Q: What does PBEsol give for the point defect F(N) in MAX-phase Zr₂InN (1 in 8)?
A: The density of states within about 0.4 eV of the Fermi level is 0.444 states/eV per atom.

Q: What does PBEsol give for NiVO4 [C2/m]?
A: The density of states within about 0.4 eV of the Fermi level is 0.366 states/eV per atom, the spin polarisation near the Fermi level is 27.59 % and the largest spin moment on one atom is 0.387 μB.